Computed values

amorphous InGaZnO$_{4}$ surface carrying 6.9 × 10¹⁴ OH/cm², band of the O-H stretch of weakly hydrogen-bonded OH bonded to Ga (one mode per cell) at the reacting site before the step O-H* + SiH3(NiPr2) → O-SiH3* + HNiPr2, in-plane cell area of 1.2 nm² by GGA-PBEsol (remark: such values missed their lab check in r2SCAN+rVV10; one small patch, and a learned potential made the glass) => harmonic wavenumber 3478 cm^-1
3C-carborundum, C antisite on the Si site next to N replacing C, 3C polytype, charge +1, C3v symmetry, local vibrational mode: the only one, 2-fold degenerate by HSE06 at r²SCAN's lattice (remark: may lie within the host's longitudinal optical band) => harmonic wavenumber 1028 cm^-1
wurtzite gallium(III) nitride, Fe replacing Ga next to Mg replacing Ga, charge 0, Cs symmetry, local vibrational mode: the 2nd highest of 3, in a phonon gap by PBEsol at r²SCAN's lattice (remark: its lab check passed, but had no case like this) => harmonic wavenumber 359 cm^-1
monoclinic zirconium oxide, Si replacing Zr, charge -1, C1 symmetry, local vibrational mode: the highest of 2, mainly a stretch of O-Si by r²SCAN (remark: its lab check passed, but had no case like this) => harmonic wavenumber 868 cm^-1, harmonic wavenumber for ²⁸Si → ³⁰Si isotopic substitution at the Si atom of the defect 863 cm^-1, harmonic frequency ω with an O atom 1.66 Å away from the defect's Si labeled as ¹⁸O instead of ¹⁶O 835 cm^-1
clean Ir(111) surface, band of the antisymmetric C-H stretch of CH3 bonded to Ir (2 modes per cell) at the reacting site after the step Pt(MeCp)Me3 → Pt(MeCp)Me2* + Me*, in-plane cell area of 1.0 nm² by r²SCAN+rVV10 (remark: such values missed their lab check in r2SCAN+rVV10; other bonds also changed, which the equation doesn't show; the product may have lower forms) => intensity-weighted band center in the harmonic approximation 3083 cm^-1, anharmonic wavenumber ν̃_anh (Morse approximation) 2949 cm^-1, harmonic frequency with H replaced by D 2284 cm^-1
AlN(10-10) fully covered with Al–OH and N–H groups (one adsorbate per top-layer Al or N), band of the Si-O stretch of O bonded to Al and Si (mixed with the Al-O stretch of O bonded to Al and Si; one mode per cell) at the reacting site after the step O-H* + SiMe3(NMe2) → O-SiMe3* + HNMe2, in-plane cell area of 0.9 nm² by rev-vdW-DF2 (remark: the product may have lower forms) => harmonic wavenumber 997 cm^-1
clean W(110) surface, band of the antisymmetric deformation of CH3 bonded to N (the higher in wavenumber of 2 such; 2 modes per cell) at the reacting site after the step SiMe3(NMe2) → SiMe3* + NMe2*, in-plane cell area of 1.1 nm² by rev-vdW-DF2 (remark: such values missed their lab check in r2SCAN+rVV10; the product may have lower forms) => intensity-weighted band center in the harmonic approximation 1431 cm^-1
hydrogen-terminated silicon (100)-(2×1) with one hydrogen atom at each end of every dimer, band of the antisymmetric deformation of CH3 bonded to N (mixed with the antisymmetric deformation of CH3 bonded to C; 6 modes per cell) at the reacting site after the step Si-H* + Hf(NEtMe)4 → Si-Hf(NEtMe)3* + HNEtMe, in-plane cell area of 1.2 nm² by r²SCAN+rVV10 (remark: the product may have lower forms) => harmonic wavenumber ν̃ probed by a surface-normal electric field 1478 cm^-1, harmonic frequency ω as probed by a surface-parallel IR field 1473 cm^-1
Ru(0001)-(2×2)-O (hcp hollow, 1/4 ML), band of the Mo-Cl stretch of Cl bonded to Mo and Ru (one mode per cell) at the reacting site after the step MoO2Cl2 → MoO2Cl* + Cl*, in-plane cell area of 1.0 nm² by GGA-PBEsol (remark: such values missed their lab check in r2SCAN+rVV10; the product may have lower forms) => harmonic wavenumber 320 cm^-1
wurtzite ZnO (P63mc), N on O's site next to Si on Zn's site, charge +1, Cs symmetry, local vibrational mode: the 9th highest of 10, mostly of atoms other than the defect's Si and N, in a phonon gap by r²SCAN (remark: its lab check passed, but had no case like this) => harmonic wavenumber 318 cm^-1
clean Mo(110) surface, band of the rock of CH3 bonded to three Mo (mixed with the symmetric Mo-C stretch of CH3 bonded to three Mo; the lower in wavenumber of 2 such; one mode per cell) at the reacting site after the step GaMe3 → GaMe2* + Me*, in-plane cell area of 1.1 nm² by rev-vdW-DF2 (remark: such values missed their lab check in r2SCAN+rVV10; the product may have lower forms) => harmonic wavenumber 346 cm^-1
(101)-oriented alpha-cristobalite SiO$_{2}$ with 4.9 Q3 Si-OH surface sites per nm², band of the symmetric C-H stretch of CH2 bonded to C and N (mixed with the symmetric C-H stretch of CH3 bonded to C; one mode per cell) at the reacting site after the step O-H* + SiMe3(NEt2) → O-SiMe2(NEt2)* + CH4, in-plane cell area of 1.6 nm² by GGA-PBEsol (remark: such values missed their lab check in r2SCAN+rVV10; the product may have lower forms) => harmonic wavenumber 2959 cm^-1